We ran r2SCAN on a Zn atom (bonded to 4 O; to 5 O without the defect; 3.67 Å from the defect) at interstitial H (charge -1; as H on metal; nearest metals Zn at 1.6 Å, Zn at 1.6 Å, Zn at 2.6 Å, Zn at 2.7 Å and Zn at 2.9 Å) in amorphous ternary oxide containing indium and zinc in a mole ratio of 1 to 5 (remark: such values missed their lab check; a learned potential made the glass; the structure isn't a minimum in HSE06; usually not the lowest form at this charge; includes a lasting rearrangement of the glass) and found that its quadrupole coupling C_Q of ⁶⁷Zn is -7.2 MHz and its field-gradient asymmetry η is 0.45. We ran LAK on r2SCAN geometries on a Zn atom (bonded to 3 O and 1 H; to 4 O without the defect; 1.74 Å from the defect) at an O vacancy holding two H (charge +2; as one H on metal and a hydroxyl; the missing O was bonded to 4 Zn; nearest metals Zn at 1.9 Å, Zn at 2.0 Å, Zn at 2.4 Å, Zn at 2.7 Å and Zn at 3.5 Å) in amorphous Ga-Zn oxide (Ga:Zn = 1:5) (remark: such values missed their lab check; a learned potential made the glass) and found that its quadrupole coupling C_Q of ⁶⁷Zn is 22.3 MHz. We ran LAK on r2SCAN geometries on a Zn atom (with a share of the trapped electrons; neighbours O at 1.85 and 2.19 Å; nearest metal Ga at 2.41 Å; 3.82 Å from the defect) at interstitial H (charge -1; as a hydroxyl; nearest metals Zn at 2.4 Å, Ga at 2.5 Å, Ga at 2.6 Å, Zn at 2.7 Å and Ga at 3.0 Å) in amorphous Ga-Zn oxide (Ga:Zn = 1:1) (remark: such values missed their lab check; a learned potential made the glass; metals trap two of the electrons; includes a lasting rearrangement of the glass) and found that its quadrupole coupling C_Q of ⁶⁷Zn is -45.3 MHz and its field-gradient asymmetry η is 0.81.